DFT results

DFT-r2SCAN run on tetragonal LiCmSe2 (I4_1/amd) finished: density of states effective mass for electrons = 1.5 m_0, effective density of states for electrons at T = 300 K = 4.7e+19 cm⁻³, spacing of the two lowest conduction bands in the spin channel of the CBM = 0.01 eV, hole effective mass = 0.95 m_0, hole density-of-states effective mass = 1.6 m_0, N_V (300 K) = 5e+19 cm⁻³
DFT-r2SCAN run on orthorhombic NaSc(BH4)4 (Cmcm) finished: magnitude of C_Q(Sc) = 2.28 MHz, highest NQR transition frequency for Sc = 0.489 MHz